Simulation summary

DFT (PBE) gives the (11$\bar{2}$0) surface plane of AuAgAl (No. 160) (5.9 Å slab) an electron work function of 4.3 eV.

RPBE predicts that the (110) surface of LaAu (Pm-3m) (5.3 Å film) has an electron work function of 2.6 eV.